Computed values

Crystal	Case	Theory	Isotropic HFCC for ¹³C [MHz]	Anisotropic ¹³C HFC A_aniso (A∥ = A_iso + 2A_aniso) [MHz]	Voronoi atomic spin population ρ [electrons]
4H-carborundum	In-for-Si substitution, 4H polytype, charge 0, spin 1/2, on the hexagonal site of Si, about C1 symmetry, nucleus: C with 3 Si at 1.84 to 1.86 Å and 1 In at 2.13 Å, 3.47 Å from the atom with the most spin	PBEsol on HSE06 geometries	8.42	12.3	0.123